Compound, Theory, Remark, Result
amorphous In8Ga5Te87 (at.%), r2SCAN+rVV10, a learned potential made the glass; this method failed its lab check; its conductivities tend to be low, 600 K thermal conductivity by the Allen-Feldman (AF) method 0.133 W/m·K
amorphous Si34Te29Se37 (at.%), r2SCAN+rVV10, a learned potential made the glass; this method failed its lab check; its conductivities tend to be low, 100 K thermal conductivity by the Allen-Feldman (AF) method 0.118 W/m·K; 150 K thermal conductivity by the Allen-Feldman (AF) method 0.129 W/m·K; 200 K thermal conductivity by the Allen-Feldman (AF) method 0.135 W/m·K; 250 K thermal conductivity by the Allen-Feldman (AF) method 0.138 W/m·K; 400 K thermal conductivity by the Allen-Feldman (AF) method 0.143 W/m·K; 500 K thermal conductivity by the Allen-Feldman (AF) method 0.145 W/m·K
"amorphous SnO2–ZnO–In2O3 (57.9 mol% SnO2, 32.8 mol% ZnO, 9.3 mol% In2O3)", r2SCAN+rVV10, a learned potential made the glass; this method failed its lab check; its conductivities tend to be low, 100 K thermal conductivity by the Allen-Feldman (AF) method 0.442 W/m·K; 150 K thermal conductivity by the Allen-Feldman (AF) method 0.584 W/m·K; 200 K thermal conductivity by the Allen-Feldman (AF) method 0.682 W/m·K; 250 K thermal conductivity by the Allen-Feldman (AF) method 0.751 W/m·K; 400 K thermal conductivity by the Allen-Feldman (AF) method 0.858 W/m·K; 500 K thermal conductivity by the Allen-Feldman (AF) method 0.890 W/m·K
"amorphous In2O3–Ga2O3–ZnO (38.7 mol% In2O3, 22.6 mol% Ga2O3, 38.7 mol% ZnO)", r2SCAN+rVV10, a learned potential made the glass; this method failed its lab check; its conductivities tend to be low, 100 K thermal conductivity by the Allen-Feldman (AF) method 0.451 W/m·K; 150 K thermal conductivity by the Allen-Feldman (AF) method 0.586 W/m·K; 200 K thermal conductivity by the Allen-Feldman (AF) method 0.678 W/m·K; 250 K thermal conductivity by the Allen-Feldman (AF) method 0.741 W/m·K; 400 K thermal conductivity by the Allen-Feldman (AF) method 0.836 W/m·K; 500 K thermal conductivity by the Allen-Feldman (AF) method 0.864 W/m·K
amorphous Si64H27N9 at 2.093 g/cm³, r2SCAN+rVV10, a learned potential made the glass; this method failed its lab check; its conductivities tend to be low, 100 K thermal conductivity by the Allen-Feldman (AF) method 0.338 W/m·K; 150 K thermal conductivity by the Allen-Feldman (AF) method 0.439 W/m·K; 200 K thermal conductivity by the Allen-Feldman (AF) method 0.500 W/m·K; 250 K thermal conductivity by the Allen-Feldman (AF) method 0.537 W/m·K; 400 K thermal conductivity by the Allen-Feldman (AF) method 0.589 W/m·K; 500 K thermal conductivity by the Allen-Feldman (AF) method 0.603 W/m·K
"amorphous Al2O3–ZrO2 (72.4 mol% Al2O3, 27.6 mol% ZrO2)", r2SCAN+rVV10, a learned potential made the glass; this method failed its lab check; its conductivities tend to be low, 600 K thermal conductivity by the Allen-Feldman (AF) method 1.66 W/m·K
amorphous Si0.72Y0.28O1.59N0.18, r2SCAN+rVV10, a learned potential made the glass; this method failed its lab check; its conductivities tend to be low, 100 K thermal conductivity by the Allen-Feldman (AF) method 0.406 W/m·K; 150 K thermal conductivity by the Allen-Feldman (AF) method 0.559 W/m·K; 200 K thermal conductivity by the Allen-Feldman (AF) method 0.666 W/m·K; 250 K thermal conductivity by the Allen-Feldman (AF) method 0.744 W/m·K; 400 K thermal conductivity by the Allen-Feldman (AF) method 0.882 W/m·K; 500 K thermal conductivity by the Allen-Feldman (AF) method 0.932 W/m·K
amorphous (HfO2)0.638(ZrO2)0.298(Al2O3)0.064, r2SCAN+rVV10, a learned potential made the glass; this method failed its lab check; its conductivities tend to be low, 600 K thermal conductivity by the Allen-Feldman (AF) method 1.07 W/m·K
amorphous Si0.7Mg0.3O0.52N0.78, r2SCAN+rVV10, a learned potential made the glass; this method failed its lab check; its conductivities tend to be low, 600 K thermal conductivity by the Allen-Feldman (AF) method 1.53 W/m·K
amorphous Si86N14 (density 2.344 g/cm³), r2SCAN+rVV10, a learned potential made the glass; this method failed its lab check; its conductivities tend to be low, 600 K thermal conductivity by the Allen-Feldman (AF) method 0.830 W/m·K
"amorphous Ta2O5–TiO2–SiO2 (61.3 mol% Ta2O5, 22.6 mol% TiO2, 16.1 mol% SiO2)", r2SCAN+rVV10, a learned potential made the glass; this method failed its lab check; its conductivities tend to be low, 600 K thermal conductivity by the Allen-Feldman (AF) method 0.823 W/m·K
amorphous (HfO2)0.655(Y2O3)0.145(Al2O3)0.067(TiO2)0.133, r2SCAN+rVV10, a learned potential made the glass; this method failed its lab check; its conductivities tend to be low, 600 K thermal conductivity by the Allen-Feldman (AF) method 1.00 W/m·K
amorphous Si51B31Al18 oxide, r2SCAN+rVV10, a learned potential made the glass; this method failed its lab check; its conductivities tend to be low, 600 K thermal conductivity by the Allen-Feldman (AF) method 0.933 W/m·K
amorphous Si61H34C5 (density 2.059 g/cm³), r2SCAN+rVV10, a learned potential made the glass; the alloy has partly unmixed; this method failed its lab check; its conductivities tend to be low, 600 K thermal conductivity by the Allen-Feldman (AF) method 0.606 W/m·K
amorphous Si73H16B11 (density 2.262 g/cm³), r2SCAN+rVV10, a learned potential made the glass; this method failed its lab check; its conductivities tend to be low, 600 K thermal conductivity by the Allen-Feldman (AF) method 0.723 W/m·K
amorphous Sn57In35Zn8 oxide, r2SCAN+rVV10, a learned potential made the glass; this method failed its lab check; its conductivities tend to be low, 600 K thermal conductivity by the Allen-Feldman (AF) method 0.921 W/m·K